## YRh$_{2}$Zn$_{4}$ (P4$_{2}$/mnm), (100)-oriented surface, 11.0 Å film
r²SCAN+SOC results
density of states within about 0.2 eV of the Fermi energy: 0.327 states/eV per atom

## HfNbSn (I4/mmm), (100)-oriented surface, 4.0 Å film
r²SCAN+SOC results
density of states within about 0.2 eV of the Fermi energy: 1.277 states/eV per atom

## Ba$_{3}$MnN$_{3}$ (P6$_{3}$/m), (0001)-oriented surface, 13.6 Å film
HSE06 results
density of states within about 0.2 eV of the Fermi energy: 0.236 states/eV per atom
DOS spin polarization near E$_{F}$: 91.72 %
largest local spin magnetic moment μ$_{spin}$: 1.822 μ_B

## YAg$_{2}$Al (Fm$\bar{3}$m), (110)-oriented surface, 9.5 Å film
r2SCAN results
density of states within about 0.2 eV of the Fermi energy: 0.518 states/eV per atom

## Ni2CuSn4 (R-3m), (10-11) surface, 7.1 Å film
HISS results
density of states within about 0.2 eV of the Fermi energy: 0.356 states/eV per atom

## HfZrMoZn (F$\bar{4}$3m)
optB86b-vdW results
density of states within about 0.2 eV of the Fermi energy: 0.886 states/eV per atom
Fermi velocity averaged over the Fermi surface: 3.680 10⁵ m/s

## ScTi$_{3}$ (Pmmn)
PBEsol results
density of states within about 0.2 eV of the Fermi energy: 1.035 states/eV per atom

## Sn$_{4}$S$_{5}$ (I4/m)
PBEsol results
density of states within about 0.2 eV of the Fermi energy: 0.409 states/eV per atom
Voigt–Reuss–Hill shear modulus: 21.50 GPa
Young's modulus (Voigt–Reuss–Hill average): 56.84 GPa
C$_{11}$: 93.61 GPa
C$_{12}$: 29.31 GPa
C$_{13}$: 29.58 GPa